Computed values

Within HSE06, orthorhombic ordered Al0.5In0.5 (Fdd2, #43) (remark: doubtful: it includes the strain energy of another functional's geometry) is found to have an energy relative to the Pmma ordering of -16.35 meV per atom.

ZrTaV4 (I-4m2) was studied in HSE06 (remark: doubtful: it includes the strain energy of another functional's geometry), where its energy relative to the Pmma ordering equals 20.59 meV per atom.